Calculated properties

transition-state theory on HSE06-D3(BJ)//r²SCAN+rVV10 run on otherwise H-saturated Si(001)(2×1), reaction SiH3CH3(g) → SiH3* + CH3* (dissociative adsorption) at neighbouring atoms of two dimers in one row (bare Si and bare Si), 2.36 nm² cell (remark: r2SCAN+rVV10 missed its lab check on barriers) finished: common logarithm of the rate constant in s⁻¹ for the adsorbed reactant to cross the barrier at 800 °C = 7.3, common logarithm of the rate constant in s⁻¹ for the adsorbed reactant to cross the barrier at 1000 °C = 8.0